Q: What does r2SCAN+U give for triclinic Ba₃TiTa₂O₉ [P1̄, no. 2]?
A: The electrons per atom (filled shells, O 2p) is 5.0 and the band centre from the Fermi level (filled shells, O 2p) is -5.44 eV.

Task: estimate the r²SCAN result for tetragonal CuSc₅Se₄ [I4/m, no. 87].
Answer: electrons per atom (filled shells, Cu 3d) 9.6, band centre from the Fermi level (filled shells, Cu 3d) -3.38 eV, electrons per atom (filled shells, Sc 3d) 2.0, band centre from the Fermi level (filled shells, Sc 3d) -2.56 eV, electrons per atom (filled shells, Se 4p) 4.8 and band centre from the Fermi level (filled shells, Se 4p) -4.81 eV

Q: What does r2SCAN+rVV10 give for tetragonal V₃O₆(AsO₄) [P4̄m2, no. 115]?
A: The electrons per atom (filled shells, V 3d) is 2.9, the band centre from the valence band top (filled shells, V 3d) is -3.90 eV, the electrons per atom (filled shells, As 4s) is 0.5, the band centre from the valence band top (filled shells, As 4s) is -8.98 eV, the electrons per atom (filled shells, As 4p) is 1.1 and the band centre from the valence band top (filled shells, As 4p) is -5.22 eV.

Task: estimate the r2SCAN+U+rVV10 result for monoclinic Cs₂Mn₃Cl₈ [C2/m, no. 12].
Answer: electrons per atom (filled shells, Cs 5p) 6.0, band centre from the valence band top (filled shells, Cs 5p) -7.12 eV, electrons per atom (filled shells, Mn 3d) 5.2, band centre from the valence band top (filled shells, Mn 3d) -2.83 eV, electrons per atom (filled shells, Cl 3p) 5.7 and band centre from the valence band top (filled shells, Cl 3p) -2.36 eV

Task: estimate the r²SCAN result for PtAuIn2 [P-3m1].
Answer: electrons per atom (filled shells, Pt 5d) 9.1, band centre from the Fermi level (filled shells, Pt 5d) -3.42 eV, electrons per atom (filled shells, Au 5d) 9.6, band centre from the Fermi level (filled shells, Au 5d) -5.07 eV, electrons per atom (filled shells, In 5s) 1.3 and band centre from the Fermi level (filled shells, In 5s) -5.51 eV

Q: What does r²SCAN give for Nb3MoGa2C2 [P3m1]?
A: The electrons per atom (filled shells, Ga 4p) is 2.1, the band centre from the Fermi level (filled shells, Ga 4p) is -3.17 eV, the electrons per atom (filled shells, C 2p) is 3.1 and the band centre from the Fermi level (filled shells, C 2p) is -5.05 eV.

Q: What does r²SCAN give for tetragonal MoNi₁₂Cu₃ [P4/mmm, no. 123]?
A: The electrons per atom (filled shells, Mo 4d) is 5.4, the band centre from the Fermi level (filled shells, Mo 4d) is -3.67 eV, the electrons per atom (filled shells, Ni 3d) is 8.8, the band centre from the Fermi level (filled shells, Ni 3d) is -2.05 eV, the electrons per atom (filled shells, Cu 3d) is 9.7 and the band centre from the Fermi level (filled shells, Cu 3d) is -2.93 eV.

Q: What does r²SCAN give for tetragonal AcIrSbO [P4/nmm, no. 129]?
A: The electrons per atom (filled shells, Sb 5s) is 1.5, the band centre from the Fermi level (filled shells, Sb 5s) is -10.64 eV, the electrons per atom (filled shells, Sb 5p) is 3.3, the band centre from the Fermi level (filled shells, Sb 5p) is -4.29 eV, the electrons per atom (filled shells, O 2p) is 4.6 and the band centre from the Fermi level (filled shells, O 2p) is -4.32 eV.

Q: What does r2SCAN+rVV10 give for orthorhombic K₂BaPbBi₂ [Pmc2₁, no. 26]?
A: The electrons per atom (filled shells, Pb 6p) is 2.5, the electrons per atom (filled shells, Bi 6s) is 1.8, the band centre from the valence band top (filled shells, Bi 6s) is -10.31 eV, the electrons per atom (filled shells, Bi 6p) is 4.2 and the band centre from the valence band top (filled shells, Bi 6p) is -1.58 eV.

Q: What does r2SCAN+U give for rhombohedral K₄PbPu₃O₁₂ [R3̄, no. 148]?
A: The electrons per atom (filled shells, Pu 6d) is 1.6, the band centre from the valence band top (filled shells, Pu 6d) is -3.46 eV, the electrons per atom (filled shells, Pu 5f) is 4.7, the band centre from the valence band top (filled shells, Pu 5f) is -1.99 eV, the electrons per atom (filled shells, O 2p) is 4.6 and the band centre from the valence band top (filled shells, O 2p) is -2.54 eV.

Task: estimate the r²SCAN result for SrZn2Al [Cmcm].
Answer: electrons per atom (filled shells, Zn 3d) 10, band centre from the Fermi level (filled shells, Zn 3d) -7.35 eV, electrons per atom (filled shells, Al 3p) 3.5 and band centre from the Fermi level (filled shells, Al 3p) -2.39 eV

Task: estimate the r²SCAN result for tetragonal YPd₄Si₂ [P4₂/mnm, no. 136].
Answer: electrons per atom (filled shells, Y 4d) 2.0, band centre from the Fermi level (filled shells, Y 4d) -2.86 eV, electrons per atom (filled shells, Pd 4d) 9.3, band centre from the Fermi level (filled shells, Pd 4d) -3.64 eV, electrons per atom (filled shells, Si 3p) 2.8 and band centre from the Fermi level (filled shells, Si 3p) -3.95 eV

Task: estimate the r2SCAN+rVV10 result for monoclinic MgAu₄Bi₅ [C2/m, no. 12].
Answer: electrons per atom (filled shells, Au 5d) 9.7, band centre from the Fermi level (filled shells, Au 5d) -4.92 eV, electrons per atom (filled shells, Bi 6s) 1.9, band centre from the Fermi level (filled shells, Bi 6s) -11.02 eV, electrons per atom (filled shells, Bi 6p) 3.3 and band centre from the Fermi level (filled shells, Bi 6p) -3.02 eV

Q: What does r2SCAN+rVV10 give for K2NaHTe [P4/mmm]?
A: The electrons per atom (filled shells, K 3p) is 6.0, the band centre from the valence band top (filled shells, K 3p) is -13.56 eV, the electrons per atom (filled shells, H 1s) is 1.6, the band centre from the valence band top (filled shells, H 1s) is -1.74 eV, the electrons per atom (filled shells, Te 5s) is 1.8 and the band centre from the valence band top (filled shells, Te 5s) is -9.14 eV.

Q: What does r2SCAN+rVV10 give for orthorhombic GeS [Imm2, no. 44]?
A: The electrons per atom (filled shells, Ge 4s) is 1.8, the band centre from the valence band top (filled shells, Ge 4s) is -6.81 eV, the electrons per atom (filled shells, Ge 4p) is 2.0, the electrons per atom (filled shells, S 3p) is 4.4 and the band centre from the valence band top (filled shells, S 3p) is -3.60 eV.

Q: What does r2SCAN+U give for rhombohedral BiWO₂ [R3̄m, no. 166]?
A: The electrons per atom (filled shells, O 2p) is 5.0 and the band centre from the Fermi level (filled shells, O 2p) is -5.30 eV.

Q: What does r²SCAN give for trigonal TlGaTeO₆ [P3̄1c, no. 163]?
A: The electrons per atom (filled shells, Tl 6s) is 0.8, the band centre from the valence band top (filled shells, Tl 6s) is -5.25 eV, the electrons per atom (filled shells, Tl 6p) is 0.7, the band centre from the valence band top (filled shells, Tl 6p) is -3.16 eV, the electrons per atom (filled shells, Ga 4s) is 0.5 and the band centre from the valence band top (filled shells, Ga 4s) is -5.53 eV.

Task: estimate the r²SCAN result for monoclinic Ca₃Ni₂Ga₄ [C2/m, no. 12].
Answer: electrons per atom (filled shells, Ni 3d) 8.9, band centre from the Fermi level (filled shells, Ni 3d) -1.72 eV, electrons per atom (filled shells, Ga 4s) 1.3, band centre from the Fermi level (filled shells, Ga 4s) -6.38 eV, electrons per atom (filled shells, Ga 4p) 2.7 and band centre from the Fermi level (filled shells, Ga 4p) -2.54 eV

Task: estimate the r²SCAN result for orthorhombic LaEuPt₂Ge₄ [Amm2, no. 38].
Answer: electrons per atom (filled shells, Eu 4f) 6.8, band centre from the Fermi level (filled shells, Eu 4f) -0.37 eV, electrons per atom (filled shells, Pt 5d) 8.9, band centre from the Fermi level (filled shells, Pt 5d) -4.11 eV, electrons per atom (filled shells, Ge 4s) 1.4 and band centre from the Fermi level (filled shells, Ge 4s) -8.91 eV

Q: What does r²SCAN give for orthorhombic Ti₃Cu₂In₂ [Cmmm, no. 65]?
A: The electrons per atom (filled shells, Ti 3d) is 2.9, the band centre from the Fermi level (filled shells, Ti 3d) is -1.53 eV, the electrons per atom (filled shells, Cu 3d) is 9.7, the band centre from the Fermi level (filled shells, Cu 3d) is -3.29 eV, the electrons per atom (filled shells, In 5s) is 1.1 and the band centre from the Fermi level (filled shells, In 5s) is -6.28 eV.

Q: What does r²SCAN give for tetragonal Hf₄FeNi [I422, no. 97]?
A: The electrons per atom (filled shells, Hf 5d) is 3.1, the band centre from the Fermi level (filled shells, Hf 5d) is -1.83 eV, the electrons per atom (filled shells, Fe 3d) is 6.9, the band centre from the Fermi level (filled shells, Fe 3d) is -1.82 eV, the electrons per atom (filled shells, Ni 3d) is 8.7 and the band centre from the Fermi level (filled shells, Ni 3d) is -2.59 eV.

Q: What does r2SCAN+rVV10 give for tetragonal Tl₉CmTe₆ [I4/m, no. 87]?
A: The electrons per atom (filled shells, Te 5s) is 1.7, the band centre from the valence band top (filled shells, Te 5s) is -10.66 eV, the electrons per atom (filled shells, Te 5p) is 4.3 and the band centre from the valence band top (filled shells, Te 5p) is -1.96 eV.

Task: estimate the r2SCAN+U result for trigonal YFeSbO₆ [P312, no. 149].
Answer: electrons per atom (filled shells, Y 4d) 1.0, band centre from the valence band top (filled shells, Y 4d) -3.20 eV, electrons per atom (filled shells, Fe 3d) 5.6, band centre from the valence band top (filled shells, Fe 3d) -5.82 eV, electrons per atom (filled shells, Sb 5s) 0.7 and band centre from the valence band top (filled shells, Sb 5s) -7.95 eV

Task: estimate the r²SCAN result for Sr2CuCrO3S [P4/nmm].
Answer: electrons per atom (filled shells, S 3p) 5.1 and band centre from the valence band top (filled shells, S 3p) -4.01 eV

Q: What does r²SCAN give for tetragonal HfTiZnIn [P4mm, no. 99]?
A: The electrons per atom (filled shells, In 5s) is 1.1, the band centre from the Fermi level (filled shells, In 5s) is -6.32 eV, the electrons per atom (filled shells, In 5p) is 2.4 and the band centre from the Fermi level (filled shells, In 5p) is -3.19 eV.

Q: What does r²SCAN give for YCu11Si [C2/m]?
A: The electrons per atom (filled shells, Y 4d) is 2.3, the band centre from the Fermi level (filled shells, Y 4d) is -3.00 eV, the electrons per atom (filled shells, Cu 3d) is 9.8, the band centre from the Fermi level (filled shells, Cu 3d) is -3.28 eV, the electrons per atom (filled shells, Si 3p) is 3.5 and the band centre from the Fermi level (filled shells, Si 3p) is -4.38 eV.

Task: estimate the r²SCAN result for monoclinic Ag₃PtF₇ [Cm, no. 8].
Answer: electrons per atom (filled shells, Ag 4d) 9.9, band centre from the valence band top (filled shells, Ag 4d) -1.36 eV, electrons per atom (filled shells, Pt 5d) 7.4, band centre from the valence band top (filled shells, Pt 5d) -4.15 eV, electrons per atom (filled shells, F 2p) 5.6 and band centre from the valence band top (filled shells, F 2p) -4.46 eV

Task: estimate the r²SCAN result for tetragonal PtCuIn₄ [P4/mmm, no. 123].
Answer: electrons per atom (filled shells, Pt 5d) 9.0, band centre from the Fermi level (filled shells, Pt 5d) -3.55 eV, electrons per atom (filled shells, Cu 3d) 9.7, band centre from the Fermi level (filled shells, Cu 3d) -3.44 eV, electrons per atom (filled shells, In 5s) 1.1 and band centre from the Fermi level (filled shells, In 5s) -5.74 eV

Task: estimate the r2SCAN+rVV10 result for RaIF [P4/nmm].
Answer: electrons per atom (filled shells, I 5p) 5.7, band centre from the valence band top (filled shells, I 5p) -0.83 eV, electrons per atom (filled shells, F 2p) 5.8 and band centre from the valence band top (filled shells, F 2p) -3.33 eV

Task: estimate the r²SCAN result for LaGdCu2O4 [P-3m1].
Answer: electrons per atom (filled shells, La 5d) 1.2, band centre from the valence band top (filled shells, La 5d) -3.29 eV, electrons per atom (filled shells, La 4f) 0.2, band centre from the valence band top (filled shells, La 4f) -2.23 eV, electrons per atom (filled shells, Gd 5d) 1.2 and band centre from the valence band top (filled shells, Gd 5d) -3.42 eV

Task: estimate the r²SCAN result for rhombohedral Sc₈GeAs₃Se₄ [R3̄m, no. 166].
Answer: electrons per atom (filled shells, As 4s) 1.6, band centre from the Fermi level (filled shells, As 4s) -11.61 eV, electrons per atom (filled shells, As 4p) 4.1, band centre from the Fermi level (filled shells, As 4p) -3.44 eV, electrons per atom (filled shells, Se 4p) 4.8 and band centre from the Fermi level (filled shells, Se 4p) -4.80 eV

Q: What does r²SCAN give for tetragonal Ce₂TcNi₃Si₄ [P4̄m2, no. 115]?
A: The electrons per atom (filled shells, Ni 3d) is 8.8, the band centre from the Fermi level (filled shells, Ni 3d) is -2.38 eV, the electrons per atom (filled shells, Si 3p) is 2.8 and the band centre from the Fermi level (filled shells, Si 3p) is -3.34 eV.